SrPb$_{2}$Te$_{3}$ (space group Immm, no. 71), fixed SrSn$_{2}$Te$_{3}$ cell | PBEsol | shear modulus (Hill average) 24.23 GPa | Young's modulus (Hill average) 62.54 GPa | Poisson's ratio (Hill average) 0.290 | longitudinal speed of sound in a polycrystal 3.330 km/s | transverse speed of sound in a polycrystal 1.810 km/s
LuGeSi (space group Cmcm, no. 63) | PBEsol+SOC | calculated band gap 0.00 eV